Ti₃IrSi₄ (Pm, no. 6) (-0.75% strain applied along the [100] axis) was studied in PBEsol, where its density of states within about 0.2 eV of the Fermi level equals 0.585 states/eV per atom.
HfO₂ (hafnium oxide) (Pca2₁, no. 29) was studied in PBEsol, where its mean electron mass equals 1.84 electron masses.
WAl4 (Cm) (-1% biaxial strain in the (010) plane) was studied in PBE, where its volume equals 16 Å³ per atom.
PbZnGeSe₄ (I4̄, no. 82) was studied in PET-MAD-S 1.6+D3(BJ) (machine-learned potential), where its lowest optical phonon at the zone centre (negative if imaginary) equals 39.00 cm⁻¹.
Within HSE06@PBE, GeCO₄ (C2, no. 5) (cell parameters taken from SiCO₄) is found to have a calculated smallest direct gap of 4.560 eV.
Mg₄CGe (P4/mmm, no. 123) was studied in PBE0, where its calculated band gap equals 0.8 eV.
Within PET-MAD-S 1.6 (machine-learned potential), SnSi₅C₆ (Pm, no. 6) is found to have an energy of formation of -0.1 eV per atom.
TiSiO₄ (titanium orthosilicate) (C2, no. 5) (under 12 GPa pressure) was studied in PBE, where its lattice constant a equals 4.347 Å, its lattice constant b equals 8.890 Å, its lattice constant c equals 7.863 Å, its density equals 3.068 g/cm³, its mean distance to the nearest neighbour equals 1.660 Å and its mean distance from the Ti site to its 4 nearest neighbours equals 1.799 Å.